First-principles data

According to r2SCAN+D4, a neutral missing indium atom (next to 2 N) in As3In4N (Amm2) (32-atom supercell) has an electronic density of states near the Fermi level (within about 0.4 eV) of 0.350 states/eV per atom.
At the r²SCAN level, the (1 0 1) Z-phase CrNNb surface (8.3 Å slab) shows a vacuum work function of 4.25 eV.